Computed values

r2SCAN with half a core hole predicts that an O atom (neighbours Ga at 1.85 Å (which has 4 O), Zn at 1.92 Å (4 O), In at 2.14 Å (5 O), Zn at 2.42 Å (3 O); 2.54 Å from the defect) at an O vacancy (charge 0; the missing O was bonded to 1 Ga and 2 Zn; nearest metals Zn at 1.7 Å, Ga at 1.9 Å, Zn at 2.5 Å, Zn at 3.3 Å and Ga at 3.8 Å) in underdense amorphous InGaZnO4 of density 5.53 g/cm³ (broadened by 1 eV, energy scale aligned to the experimental peak of ZnO) (remark: not checked against measurements; a learned potential made the glass; it may ionize in a larger cell) has an O K-edge absorption cross section at the 1st of 3 peaks of 1.21 Mb, a peak absorption cross section at the oxygen K edge (2nd peak out of 3) of 0.90 Mb and an O K-edge NEXAFS cross section at the 3rd of 3 maxima of 0.52 Mb.